PBEsol ΔSCF on r2SCAN+rVV10 geometries predicts that a B atom (bonded to 3 F, and to O of the surface) of intact adsorbed BF3 on β-Si3N4(0001) with 6.0 OH and 6.0 NH per nm² (coverage 0.67 per nm²) (remark: its lab check passed, but had no case like this; the surface is metastable, as it has a lower form; a bond of the surface opens) has a B 1s BE (vs. E_vac of the adsorbate-free surface, one-point calibration to experiment) of 198.94 eV.